Al2In4N3P3 [Cm] was studied in optB88-vdW (remark: doubtful: it includes the strain energy of another functional's geometry), where its mixing enthalpy with respect to P3m1 Al2NP and P3m1 In2NP equals -14.91 meV atom⁻¹.